Simulation summary

SevenNet-l3i5 (machine-learned potential) predicts that Sr_Al in rock-salt aluminum nitride (1-in-27 replacement) has an energy of substitution of 6.82 eV.
PBE predicts that Hf5NbC6 (space group C2/m) has an average distance d_avg from Hf to the 6 nearest atoms of 2.313 Å.
PBE predicts that W_Al^× (site 5 of 5) in WMoAl10 (space group No. 149) (calculated in a cell of 36 atoms) has a mean outward NN displacement Δr around the defect of -0.018 Å and a largest displacement magnitude among host-lattice atoms of 0.059 Å.
PBE predicts that a 2D sheet of Ti2Sn2S4Te3Se has a DOS within ~0.4 eV of EF of 0.372 states/eV per atom and an enthalpy of mixing from the two-dimensional end members TiSnS2Se2 and TiSnS2Te2 of the same structure type of 1.048 meV/atom.
PBE predicts that the (001) surface of Ni3In2Sb2 (space group C2/m) (5.1 Å film) has a surface energy per unit area of 0.76 J m-2.
When Pd (fcc, Fm-3m) is measured, the mean surface energy is 2.1 J/m². PBE gives the (001) surface of Pd (space group Fm-3m) (7.8 Å film) (remark: doubtful: it includes the strain energy of another functional's geometry) a surface energy per unit area of 1.55 J m-2.
HSE06 gives a 2D sheet of BiSbSeTe2 (space group No. 160) (1 ML) (remark: doubtful) an ionization potential (IP) of 5.48 eV.
PBE predicts that Zn_Pt in orthorhombic platinum silicide (space group No. 62) (x_Zn = 25%) has a DOS within ~0.4 eV of EF of 0.298 states/eV per atom.
PBEsol gives Nb_Bi^× in Nb6BiSb (space group No. 200) (relative to the pure elements, supercell of 32 atoms) a formation enthalpy of 0.24 eV.
BLYP gives VNbC2(10-10) surface (space group No. 166) (3.5 Å slab) a DOS within ~0.2 eV of EF of 0.586 states/eV per atom.
LDA gives ScInGa2O6 (space group No. 146) a heat of formation of -2.53 eV per atom.
LDA gives Ga_Al (11-fold site) in delta-Al3Ni2 (1-in-18 replacement) a DOS within ~0.4 eV of EF of 0.293 states/eV per atom.
WC predicts that InGaP2N4O2 (space group No. 1) (remark: doubtful: it includes the strain energy of another functional's geometry) has a heat of formation of -0.68 eV per atom.
B3PW91 gives Pb2SeS (space group No. 123) (remark: doubtful: it includes the strain energy of another functional's geometry) an alloy formation enthalpy from the Fm-3m parent compounds PbSe and PbS of 14.07 meV/atom.
Measurements on bulk Sb2S3 (orthorhombic) find a band gap of 1.7 eV (0 K, approximate). HSE06 predicts that a 2D sheet of antimony trisulfide (space group No. 166) (3 ML) has a calculated energy band gap of 0.73 eV.
r²SCAN predicts that N_O (3-fold site) in Mg2C2O3S3 (space group No. 5) (1-in-9 replacement) has a net magnetic moment of the simulation cell (spin only) of 1 μB and a maximum site-projected spin moment of 0.438 μB.
r²SCAN gives Al_Ge in Cd2Zn2SiGeS8 (space group No. 12) (1-in-4 replacement) a calculated widest DOS gap near the Fermi level EF of 0.490 eV and a calculated energy of the lowest unoccupied state relative to the highest occupied state of 0.000 eV.
HSE06@PBE gives cesium hexafluorozirconate(10-10) surface (space group No. 164) (16.1 Å slab) a calculated lowest direct bandgap of 8.492 eV.
PBEsol predicts that WSiC2(11-20) surface (space group No. 186) (4.6 Å slab) has a surface energy per unit area of 2.05 J m-2.
PBE predicts that O substituting for N (next to 4 Hf and 2 Ti) in Hf3TiN4 (space group I4/mmm) (1 in 16) has a DOS within ~0.4 eV of EF of 0.376 states/eV per atom.
PBEsol predicts that Zr substituting for Ta (12-fold site) in Ta3B4 (space group Immm) (1 in 15) has a lattice constant a of 3.129 Å, a length of lattice vector b of 3.290 Å, a unit cell dimension c of 14.00 Å, an average bond length at the dopant site (12 nearest neighbors) of 2.476 Å and a per-atom volume change ΔV/V0 of 0.800 %.
PBEsol gives tetragonal BaPbO3 (space group I4/mcm) a heat of formation of -1.82 eV per atom.
LDA predicts that a 2D sheet of WMo2S6 has an ionization potential (IP) of 6.17 eV.
PET-MAD-S 1.6 (machine-learned potential) predicts that a neutral Al vacancy (site 2 of 3) in WAl5 (space group P6322) (36-atom cell, Al-rich) has a formation enthalpy of 1.61 eV.
LDA predicts that TiSnSe4 (space group No. 164) has a single-crystal elastic constant C33 of 40.06 GPa, a single-crystal elastic constant C44 of 10.22 GPa and a Hill-averaged Poisson ratio of 0.269.
LDA gives Te_I (site 1 of 3) in Pb2SnI6 (space group No. 164) (1-in-24 replacement) a net magnetic moment of the simulation cell (spin only) of 0.996 μB and a maximum site-projected spin moment of 0.212 μB.
PBEsol predicts that breithauptite (nickel antimonide) has a DOS within ~0.4 eV of EF of 0.521 states/eV per atom.
PBE predicts that the (11-20) surface of L11 PtCu (space group R-3m) (5.5 Å film) has a work function Φ of 5.08 eV.
PET-OMat-S (machine-learned potential) predicts that Nb_Ta (6-fold site) in Ti3Ta3Al2C4 (space group No. 164) (1-in-12 replacement) has an energy of substitution of 0.27 eV.
LDA predicts that a (11-20)-oriented film of cadmium germanium nitride (ca. 8 Å thick, in the ordered crystal's own setting, outermost Cd sites occupied by Hg) has an ionization potential (IP) of 5.70 eV.
When ZnSe (F-43m) is measured, the surface energy is 0.6 J/m² ((110) face, fracture energy, fracture experiments). PET-OMat-S (machine-learned potential) predicts that wurtzite zinc selenide(10-10) surface (space group No. 186) (13.8 Å slab) has a surface energy per unit area of 0.27 J m-2.
revPBE gives BaPbHf2O6 (space group No. 123) a calculated energy band gap of 3.38 eV.